{"compound": "La12Cu5AlSi3Te3S25", "space_group": "P1", "method": "rev-vdW-DF2", "formation energy per atom [eV atom⁻¹]": -1.62}
{"compound": "RhInSb2", "space_group": "Cmce", "method": "r²SCAN+rVV10", "formation energy per atom [eV atom⁻¹]": -0.27}